First-principles data

1. CsTi21AlSn6Bi4 [Amm2]: r2SCAN+rVV10 V/N 21.1 Å³ per atom
2. Sr3BSbN2 [Pm-3m, #221]: HSE06 computed bandgap 1.61 eV
3. Al36AuB11N48 [P1, #1]: r2SCAN (remark: the magnetic order is undecided) maximum on-site magnetic moment 0.35 Bohr magnetons, μ_0M_s 0.03 T
4. TiHf2MgN4(10-11) slab [P-6m2, #187]: r2SCAN surface energy σ 2.03 J/m²
5. Sc4HC2SbO [P63mc, #186]: r2SCAN (remark: the magnetic order is undecided) magnetic moment per atom 0.01 μB per atom
6. HgCd2F6 [P3112]: r2SCAN+rVV10 volumetric mass density 7.51 g/cm^3, decomposition energy (negative if stable) 5 meV atom⁻¹, E_coh 3.20 eV/atom
7. Hf3CaN5 [Cmcm, #63]: r2SCAN (remark: the magnetic order is undecided) magnetic moment per atom 0.09 μB per atom
8. Hf3N4 [C2/m, #12]: r2SCAN+rVV10 magnetic moment per atom 0.00 μB per atom